Relaxed structures from a DFT study of Zn on Ga's site next to a vacancy of As in GaAs (F-43m)

They can include metastable forms, forms that only their symmetry keeps from distorting, and reference structures, such as a clean host or a free molecule. Many lattices were held, and may come from another functional. Learned potentials proposed many of the starting structures, and made any amorphous part.

A supercell with the defect (107 As, 107 Ga and 1 Zn atoms, charge +2), relaxed in r2SCAN:
215
Lattice="0 0 -17.0037 17.0042 0 0 0 -17.0043 0" pbc="T T T"
Ga 11.334 -16.994 -16.993
Ga 8.511 -14.168 -17.001
Ga 2.813 -14.122 -16.975
Ga 5.677 -11.327 -16.998
Ga 11.334 -11.334 -17.001
Ga 16.994 -11.334 -16.993
Ga 2.845 -8.525 -16.989
Ga 8.508 -8.508 -16.995
Ga 14.168 -8.511 -17.001
Ga 5.703 -5.703 -16.98
Ga 11.327 -5.677 -16.998
Ga 8.525 -2.845 -16.989
Ga 14.122 -2.813 -16.975
Zn 16.735 -16.736 -16.737
Ga 3.136 -3.136 -16.677
As 1.457 -15.579 -15.581
As 7.087 -15.583 -15.582
As 12.765 -15.589 -15.589
As 9.923 -12.754 -15.585
As 15.589 -12.765 -15.589
As 4.263 -12.739 -15.582
As 1.416 -9.923 -15.581
As 7.091 -9.919 -15.582
As 12.754 -9.922 -15.584
As 4.254 -7.094 -15.581
As 9.918 -7.091 -15.582
As 15.583 -7.087 -15.582
As 7.094 -4.254 -15.581
As 12.739 -4.263 -15.582
As 15.579 -1.458 -15.581
As 9.923 -1.416 -15.581
As 1.37 -4.28 -15.544
As 4.28 -1.37 -15.545
Ga 0.024 -14.166 -14.166
Ga 5.669 -14.165 -14.164
Ga 11.346 -14.174 -14.173
Ga 2.837 -11.333 -14.16
Ga 8.508 -11.339 -14.166
Ga 14.174 -11.346 -14.173
Ga -0.001 -8.51 -14.167
Ga 5.679 -8.51 -14.158
Ga 11.339 -8.508 -14.166
Ga 8.51 -5.678 -14.158
Ga 14.165 -5.669 -14.164
Ga 11.333 -2.837 -14.16
Ga 8.51 0.001 -14.167
Ga 14.166 -0.024 -14.166
Ga 2.812 -16.974 -14.123
Ga 2.85 -5.704 -14.132
Ga 5.704 -2.85 -14.132
Ga 16.975 -2.812 -14.123
As 9.922 -15.585 -12.755
As 15.589 -15.589 -12.766
As 7.088 -12.752 -12.752
As 12.754 -12.754 -12.755
As 9.921 -9.921 -12.751
As 15.585 -9.922 -12.754
As 12.752 -7.088 -12.752
As 4.263 -15.582 -12.739
As 1.42 -12.744 -12.744
As 4.254 -9.918 -12.749
As 1.41 -7.097 -12.74
As 7.087 -7.087 -12.748
As 4.253 -4.253 -12.744
As 9.918 -4.254 -12.749
As 15.582 -4.263 -12.739
As 1.416 -1.415 -12.737
As 7.097 -1.41 -12.741
As 12.744 -1.419 -12.745
Ga 5.676 -17 -11.327
Ga 16.994 -16.994 -11.333
Ga 2.837 -14.161 -11.333
Ga 8.508 -14.168 -11.338
Ga 14.173 -14.173 -11.347
Ga -0.001 -11.332 -11.333
Ga 5.674 -11.335 -11.334
Ga 11.339 -11.339 -11.338
Ga 2.841 -8.508 -11.327
Ga 8.506 -8.506 -11.333
Ga 14.168 -8.508 -11.338
Ga 5.675 -5.675 -11.327
Ga 11.335 -5.674 -11.334
Ga 17 -5.676 -11.327
Ga 2.835 -2.835 -11.327
Ga 8.508 -2.841 -11.327
Ga 14.161 -2.837 -11.333
Ga 11.332 0.002 -11.333
As 1.415 -15.581 -9.924
As 7.09 -15.583 -9.919
As 12.753 -15.584 -9.924
As 9.92 -12.751 -9.921
As 15.584 -12.753 -9.924
As 4.253 -12.749 -9.918
As 1.416 -9.917 -9.918
As 7.086 -9.918 -9.918
As 12.751 -9.92 -9.921
As 4.252 -7.085 -9.915
As 9.918 -7.086 -9.918
As 15.583 -7.09 -9.919
As 1.417 -4.255 -9.921
As 7.085 -4.252 -9.915
As 12.749 -4.253 -9.918
As 4.255 -1.417 -9.921
As 9.917 -1.416 -9.918
As 15.581 -1.415 -9.924
Ga 2.843 -16.99 -8.524
Ga 8.506 -16.997 -8.507
Ga 14.166 -17.002 -8.511
Ga 5.677 -14.16 -8.509
Ga 11.338 -14.167 -8.508
Ga 17.002 -14.166 -8.511
Ga 2.84 -11.328 -8.507
Ga 8.506 -11.334 -8.505
Ga 14.167 -11.338 -8.508
Ga 5.672 -8.502 -8.501
Ga 11.334 -8.506 -8.505
Ga 16.997 -8.506 -8.507
Ga 2.834 -5.668 -8.506
Ga 8.502 -5.672 -8.501
Ga 14.16 -5.677 -8.509
Ga 5.668 -2.834 -8.506
Ga 11.328 -2.84 -8.507
Ga 16.991 -2.843 -8.524
As 4.253 -15.582 -7.093
As 9.917 -15.583 -7.092
As 15.581 -15.581 -7.089
As 12.751 -12.751 -7.089
As 1.408 -12.74 -7.098
As 7.086 -12.749 -7.087
As 4.252 -9.915 -7.085
As 9.918 -9.918 -7.086
As 15.583 -9.917 -7.092
As 1.422 -7.092 -7.092
As 7.083 -7.083 -7.083
As 12.749 -7.086 -7.087
As 4.252 -4.252 -7.085
As 9.916 -4.252 -7.085
As 15.582 -4.252 -7.093
As 1.414 -1.414 -7.122
As 7.092 -1.422 -7.092
As 12.74 -1.408 -7.098
Ga 5.7 -16.983 -5.7
Ga 11.326 -16.999 -5.677
Ga 8.509 -14.16 -5.677
Ga 14.164 -14.163 -5.669
Ga 2.848 -14.133 -5.704
Ga 5.675 -11.329 -5.674
Ga 11.335 -11.335 -5.673
Ga 16.999 -11.326 -5.677
Ga 2.834 -8.506 -5.668
Ga 8.502 -8.502 -5.671
Ga 14.16 -8.509 -5.678
Ga 5.668 -5.668 -5.668
Ga 11.329 -5.674 -5.674
Ga 16.983 -5.7 -5.701
Ga 2.818 -2.818 -5.719
Ga 8.506 -2.834 -5.668
Ga 14.132 -2.848 -5.704
Ga 0.009 -0.009 -5.721
As 7.093 -15.582 -4.253
As 12.738 -15.581 -4.264
As 1.368 -15.544 -4.281
As 4.252 -12.744 -4.253
As 9.918 -12.749 -4.254
As 15.581 -12.738 -4.264
As 1.417 -9.92 -4.256
As 7.085 -9.916 -4.252
As 12.748 -9.918 -4.254
As 4.252 -7.085 -4.251
As 9.916 -7.085 -4.252
As 15.582 -7.093 -4.253
As 1.448 -4.273 -4.272
As 7.085 -4.252 -4.251
As 12.745 -4.252 -4.253
As 4.273 -1.448 -4.272
As 9.92 -1.417 -4.256
As 15.544 -1.368 -4.281
Ga 3.133 -16.678 -3.136
Ga 16.678 -3.133 -3.136
Ga 8.524 -16.991 -2.843
Ga 14.122 -16.973 -2.814
Ga 11.333 -14.16 -2.836
Ga 5.703 -14.133 -2.849
Ga 16.974 -14.121 -2.814
Ga 2.835 -11.327 -2.835
Ga 8.508 -11.328 -2.839
Ga 14.161 -11.333 -2.836
Ga 5.669 -8.507 -2.832
Ga 11.328 -8.508 -2.839
Ga 16.991 -8.524 -2.843
Ga 2.819 -5.72 -2.817
Ga 8.506 -5.669 -2.832
Ga 14.134 -5.703 -2.849
Ga 5.72 -2.819 -2.817
Ga 11.328 -2.835 -2.835
As 15.579 -15.579 -1.46
As 9.923 -15.582 -1.416
As 4.28 -15.546 -1.37
As 1.416 -12.737 -1.417
As 7.097 -12.742 -1.409
As 12.744 -12.744 -1.42
As 4.256 -9.921 -1.417
As 9.918 -9.918 -1.415
As 15.582 -9.923 -1.416
As 1.416 -7.123 -1.414
As 7.094 -7.094 -1.421
As 12.741 -7.097 -1.409
As 4.275 -4.275 -1.446
As 9.921 -4.256 -1.417
As 15.546 -4.28 -1.37
As 7.123 -1.416 -1.414
As 12.737 -1.415 -1.417
Ga 14.167 -14.166 -0.024
Ga 0.012 -5.719 -0.011
Ga 5.719 -0.012 -0.011
